At the PET-OMat-S (machine-learned potential) level, TaWMo2N4 (Amm2, no. 38) shows a bulk modulus of 359 GPa.
At the r²SCAN level, K2Bi2O5 (P1, no. 1) shows a bulk modulus of 27 GPa.
At the PET-OMat-S+D3(BJ) (machine-learned potential) level, ordered Cs2PtSTe0.5Se0.5 (Cm, no. 8) shows a bulk modulus of 30 GPa.
At the PET-OMat-S (machine-learned potential) level, ordered Sr0.25Ca0.75S (P4/mmm, no. 123) shows a bulk modulus of 55 GPa.
According to GGA-PBEsol, Rb3YBr6 (R-3, no. 148) has a bulk modulus of 12 GPa.
At the HISS level, Ca2PbSb2 (Immm, no. 71) shows a bulk modulus of 44 GPa.
At the GGA-PBEsol level, ordered Mg0.25Hg0.25Zn0.5Te (P3m1, no. 156) shows a bulk modulus of 43 GPa.
According to PET-OMat-S (machine-learned potential), Ru2PtAl3 (Cmmm) has a bulk modulus of 195 GPa.
According to HSE06+D3(BJ), ordered LaTe0.25Se0.75At (Cm, no. 8) has a bulk modulus of 28 GPa.
According to HISS, Sr2NiCuSb2 (P-6m2, no. 187) has a bulk modulus of 57 GPa.
According to GGA-PBEsol, ZrZnGa2 (P4/mmm, no. 123) has a bulk modulus of 114 GPa.
At the GGA-PBEsol level, BaSr2ZrAl2O9 (P-3m1, no. 164) shows a bulk modulus of 156 GPa.